Crystal & Space group & Method & Formation energy [eV per atom] \\
\hline
SbGa$_{2}$Al$_{2}$N$_{5}$ & R3m & r²SCAN & -0.6 \\
MgCdZn3O5 & Imm2 & r²SCAN & -1.8 \\